Calculated properties

Task: estimate the DFT-r2SCAN result for Pt2Pd2Co3Ni [No. 12].
Answer: net magnetic moment μ 1.09 μB/atom

Q: What does DFT-r2SCAN give for V2Ga3 [No. 12] (constrained to the V2Al3 lattice)?
A: The density of states within about 0.2 eV of the Fermi energy is 0.365 states/eV per atom.

Task: estimate the TM result for MgHgO2 [No. 166] (8 GPa).
Answer: atomic volume 12.4 Å³/atom

Q: What does TM give for K2Mg2Si2O7 [P-31m]?
A: The formation energy is -2.71 eV atom⁻¹.

Task: estimate the DFT-r2SCAN result for Ta3Rh5 [No. 65] (biaxially strained by -1.6% in the (001) plane) (remark: without LO-TO splitting).
Answer: highest optical phonon frequency at Γ 226 cm^-1

Task: estimate the CHGNet 0.3.0 (machine-learned potential) result for TiAu5 [No. 65] (20 GPa).
Answer: lowest optical-branch frequency at the BZ center (negative for an imaginary mode) 65.46 cm^-1

Q: What does DFT-HSE06 give for AlBAs2 [No. 115] (biaxially strained by +1.5% in the (001) plane) (remark: without LO-TO splitting)?
A: The highest optical phonon frequency at Γ is 630 cm^-1.

Task: estimate the HSE06+D3(BJ) result for Re2MoS4Se2 [No. 187] (remark: doubtful: the result may have an error that comes from the set-up or the analysis).
Answer: lowest optical-branch frequency at the BZ center (negative for an imaginary mode) -208.6 cm^-1